Computed values

rev-vdW-DF2 predicts that the reaction O3* → O2* + O* on Ir(211) precovered with 9.1 O per nm² (1.09 nm² cell) (remark: this method missed its lab check on clean surfaces' barriers; the layer rearranges into a higher form than its reference, and a lower one may exist; an adsorbed state may be short-lived; it may split as it lands; the layer has a lower arrangement that the search missed; the search may have missed a lower arrangement of the layer; no saddle, as the path falls straight to the products) has a proposed-path barrier height above the adsorbed initial state of 0.20 eV.
r2SCAN+rVV10//rev-vdW-DF2 predicts that the reaction Al(C2H5)3* → Al(C2H5)2* + C2H5* on Al-terminated θ-CuAl2(001) precovered with 3.3 (Cp) per nm² (A = 1.83 nm²) (remark: the same calculation in rev-vdW-DF2 missed its lab check on clean surfaces' barriers; the surface itself rearranges; the layer rearranges into a higher form than its reference, and a lower one may exist; the search may have missed a lower arrangement of the layer; the barrier may be far too high, as the top wasn't joined to the reactant; getting through the layer probably has a higher barrier; no saddle, as the path falls straight to the products) has a proposed-path barrier height above the adsorbed initial state of 1.63 eV and a maximum energy along the proposed reaction path, relative to the gas-phase reactant of 0.53 eV.